r2SCAN+U+rVV10 and HSE06 predicts that vacancy-ordered double perovskite cesium hexachlorotungstate(IV) in Fm$\bar{3}$m, #225 has a highest polar longitudinal frequency of 321 cm-1.
r2SCAN meta-GGA predicts that monoclinic Al2 Ga1 In1 O6 in C2/c, #15 has a highest polar longitudinal frequency of 915 cm-1.